{"formula": "(11-20) MgLaPt4Al2 surface", "sg": "R-3m", "case": "film 4.3 angstroms in thickness", "xc": "r²SCAN", "surface formation energy [J/m²]": 1.36}
{"formula": "Pt2Ag3", "sg": "I4/mmm", "case": "(101) surface, 11.0 Å film", "xc": "r²SCAN", "surface formation energy [J/m²]": 1.31}
{"formula": "(11-20) NaYTl2Cl6 surface", "sg": "R-3", "case": "film 3.8 angstroms in thickness", "xc": "PET-OMat-S (machine-learned potential)", "surface formation energy [J/m²]": 0.27}
{"formula": "CsScGeBr6", "sg": "P312", "case": "(11-20) surface, 10.5 Å film", "xc": "SG4", "remark": "doubtful: it includes the strain energy of another functional's geometry", "surface formation energy [J/m²]": 0.12}
{"formula": "(100) SrPdAuAs2 surface", "sg": "P4/nmm", "case": "film 8.9 angstroms in thickness", "xc": "vdW-DF3-opt1", "remark": "doubtful: it includes the strain energy of another functional's geometry", "surface formation energy [J/m²]": 0.88}
{"formula": "(11-20) NaLiBe2As2 surface", "sg": "P-3m1", "case": "film 9.5 angstroms in thickness", "xc": "PET-OMAD-S+D3(BJ) (machine-learned potential)", "surface formation energy [J/m²]": 0.91}
{"formula": "(100) TiCu8 surface", "sg": "I4/mmm", "case": "film 7.7 angstroms in thickness", "xc": "OFR2", "remark": "doubtful: it includes the strain energy of another functional's geometry", "surface formation energy [J/m²]": 1.72}
{"formula": "Hf3Mn2Pd", "sg": "P4/mmm", "case": "(101) surface, 9.0 Å film", "xc": "GGA-PBEsol", "surface formation energy [J/m²]": 2.42}
{"formula": "LaSb2", "sg": "P21/c", "case": "(010) surface, 7.3 Å film", "xc": "HISS", "remark": "doubtful: it includes the strain energy of another functional's geometry", "surface formation energy [J/m²]": 0.70}
{"formula": "(100) ordered Ga0.2Al0.8N surface", "sg": "I-4", "case": "film 7.0 angstroms in thickness", "xc": "PET-OMat-S+D3(BJ) (machine-learned potential)", "surface formation energy [J/m²]": 4.32}
{"formula": "barium hexafluorotitanate (BaTiF6)", "sg": "R-3m", "case": "(11-20) surface plane, film 3.7 angstroms in thickness", "xc": "vdW-DF-cx", "remark": "doubtful: it includes the strain energy of another functional's geometry", "surface formation energy [J/m²]": 0.43}
{"formula": "(11-20) Sc2Pd3Sn2 surface", "sg": "R3m", "case": "film 9.1 angstroms in thickness", "xc": "HISS", "remark": "doubtful: it includes the strain energy of another functional's geometry", "surface formation energy [J/m²]": 1.34}
{"formula": "(100) PtTe5 surface", "sg": "P2/m", "case": "film 10.2 angstroms in thickness", "xc": "LDA", "remark": "doubtful: it includes the strain energy of another functional's geometry", "surface formation energy [J/m²]": 0.42}
{"formula": "(001) KNaZnSe2 surface", "sg": "C2/c", "case": "film 5.4 angstroms in thickness", "xc": "r2SCAN+D3(BJ)", "surface formation energy [J/m²]": 0.38}
{"formula": "(101) Ba2Zn surface", "sg": "I4/mcm", "case": "film 8.2 angstroms in thickness", "xc": "r²SCAN", "surface formation energy [J/m²]": 0.41}
{"formula": "(001) SbAlTe3 surface", "sg": "P-1", "case": "film 21.5 angstroms in thickness", "xc": "SCAN+rVV10", "remark": "doubtful: it includes the strain energy of another functional's geometry", "surface formation energy [J/m²]": 0.15}